Simulation summary

Formula	Space group	System	Method	Result
alpha-NaCoO₂	-	-	r²SCAN+rVV10	density 5.16 g/cm³; energy above competing phases -60 meV/atom; cohesive energy 4.58 eV/atom
SiS₂	P2₁/c	-	rev-vdW-DF2	net moment 0.0 μB/atom
HfZr₂C₃	P3̄m1	oxygen interstitial	r2SCAN	change of the cell's net moment with one O atom added 0.00 μB
Li2AuSn	F-43m	-	r2SCAN	energy of formation -0.5 eV/atom